Be₄CdZn₃Se₈ in P3m1, trigonal | PET-MAD-S 1.6 (machine-learned potential) | B_0 64 GPa
Ti₂SiC in P4/mmm, tetragonal, -0.5% uniaxial strain along [100] | DFT-r2SCAN | DOS within ~0.2 eV of E_F 0.159 states/eV per atom | ⟨v_F⟩ 4.025 10⁵ m/s | strain energy E_s 0.260 meV per atom | uniaxial stress (+ tensile, − compressive) -1.216 GPa
NaRhBr₆ in R3̄, rhombohedral | DFT-PBEsol | DOS within ~0.2 eV of E_F 0.833 states/eV per atom | Hill shear modulus 6.60 GPa | VRH Young's modulus 17.97 GPa | C11 32.02 GPa | C12 15.47 GPa | C13 14.28 GPa
Hf3TiN in Pm-3m | DFT-r2SCAN | theoretical energy band gap 0.00 eV
Ac2SeSBr2 in P-4m2 | DFT-HSE06 | theoretical min. direct gap 4.149 eV
Mn2VO4 in C2/m | DFT-r2SCAN (remark: not the ground state) | speed of sound (shear waves, polycrystal) 2.878 km/s | Debye characteristic temperature from elastic data 423.0 K
CsPdBr₃ in C2/m, monoclinic | DD-r2SCANH | theoretical min. direct gap 4.107 eV
Mg6S3OSe2 in P1 | SevenNet-l3i5 (machine-learned potential) | Hill shear modulus 20.05 GPa | VRH Young's modulus 53.58 GPa | highest Gamma-point phonon wavenumber of the calculated cell 392.7 cm⁻¹ | enthalpy of mixing ΔH_mix from the Cc end members Mg₃S₂Se and Mg₃O₂Se 27.63 meV per atom | ν_VRH 0.336 | aggregate compressional wave velocity V_P 5.553 km/s